Computed values

Calculations on a near-interface V_O–N defect in the m-HfO2(001)/a-SiO2 stack (located in the monoclinic-phase HfO2, 5.9 Å off interface #1) with TASK (remark: one site in one model; the same calculation in HSE06 missed its lab check) yield a transition level above valence band of monoclinic HfO2 (+3/+2) of 0.87 eV, a transition level above valence band of monoclinic HfO2 (+2/+1) of 0.98 eV and a transition level above valence band of monoclinic HfO2 (+1/-1) of 1.36 eV.